With r2SCAN+rVV10, we obtain for C9H13N3OSSn (space group P21) an electric field gradient Vzz at S of 16.0 ×10²¹ V/m², an electric field gradient asymmetry η at the sulfur nucleus of 0.53, a magnitude of the S quadrupole coupling constant of 26.9 MHz and a highest zero-field quadrupole resonance frequency of the S nuclei of 14.1 MHz.
With r2SCAN, we obtain for Na6Be8O11 (space group #2) an elastic stiffness constant C44 of 55.4 GPa, an elastic stiffness constant C55 of 45.6 GPa, an elastic stiffness constant C66 of 32.4 GPa, an elastic stiffness constant C14 of -9.8 GPa, an elastic stiffness constant C15 of 12.4 GPa and an elastic stiffness constant C16 of -6.3 GPa.
Calculations on CaY2Ni9 (space group #160) with r2SCAN yield a local magnetic moment on Ca of -0.04 Bohr magnetons.
Calculations on Sc2Te3 (space group #167) with r2SCAN+rVV10 yield a rate of change of the band gap with pressure of -58.1 meV/GPa, a calculated change in band gap per unit volumetric strain of 3.12 eV, a calculated change in the smallest direct energy gap per unit volumetric strain of 2.72 eV and a bulk modulus (K) of 53.7 GPa.
With r2SCAN shifted to the HSE06 gap, we obtain for K4NaCu3F12 (space group Im-3m) a zero-frequency electronic refractive index of 2.48, an electronic dielectric constant of 6.14, a direct absorption edge (α = 1 μm⁻¹) of 1.15 eV, a calculated absorption edge offset above Eg of 0.00 eV, a direct absorption edge (α = 10 μm⁻¹) of 1.18 eV and a 589 nm absorption coefficient due to k-conserving transitions of 33 per μm.
With r2SCAN+U, we obtain for FrCrMo2O8 (space group P-3m1) an in-plane electron effective mass m*ab of 1.6 m0 and an effective electron mass in the c direction of 25 m0.
Calculations on PdCuGa6 (space group C2/m) with r2SCAN yield an interband contribution to ε2 at 3 eV of 12 and an interband contribution to ε2 at 5 eV of 6.4.
With r2SCAN, we obtain for Li2CdSnS4 (space group Pmn21) an electron density-of-states effective mass of 0.30 m0, an effective density of states in the conduction band at 300 K of 4.1e+18 cm^-3, an energy separation to the next conduction band of 0.51 eV, a mh* of 1.7 m0, a mdh* of 2.2 m0 and a valence-band effective DOS at 300 K of 7.9e+19 cm^-3.
With r2SCAN+U, we obtain for uvarovite garnet Ca3Cr2Si3O12 a TN of 8.5 K, a magnetic ordering temperature in the mean-field approximation of 10 K, a Curie–Weiss temperature of 1.7 K, a magnon bandwidth of 2.9 meV and a maximum spin-wave velocity of 0.58 km s⁻¹.
Calculations on Y3Ru3InGa8 (space group #221) with r2SCAN yield a reflectivity for light of wavelength 450 nm of 50 %, a reflectivity for light of wavelength 550 nm of 55 %, a reflectivity for light of wavelength 633 nm of 55 % and a reflectivity for light of wavelength 650 nm of 57 %.
With r2SCAN, we obtain for Ta5Nb (space group #65) an average QTAIM charge of Ta of -0.02 e and an average QTAIM charge of Nb of 0.12 e.
Calculations on TlWH2Cl8 (space group P-1) with r2SCAN+U+rVV10 yield a mean Bader basin volume V_Bader of Tl of 30.8 Å3, a mean Bader basin volume V_Bader of W of 11.6 Å3, a mean Bader basin volume V_Bader of H of 3.4 Å3 and a mean Bader basin volume V_Bader of Cl of 28.3 Å3.